DFT results

Task: estimate the r2SCAN meta-GGA result for ZnSnP2 [P-4m2].
Answer: √⟨u²⟩ per Cartesian component for Zn at 298 K 0.099 Å, √⟨u²⟩ per Cartesian component for Sn at 298 K 0.086 Å and √⟨u²⟩ per Cartesian component for P at 298 K 0.086 Å